Al substituting for Zn in Li4Zn4AsP3 (P-43m) (1 in 8) was studied in BLYP+D3(BJ) (remark: doubtful: it includes the strain energy of another functional's geometry), where its substitutional energy equals 0.73 eV.
In substituting for Sn in SnPtTe4 (P2/m) (1 in 4) was studied in PET-OMAD-S (machine-learned potential) (remark: doubtful: it includes the strain energy of another functional's geometry), where its substitutional energy equals -0.07 eV.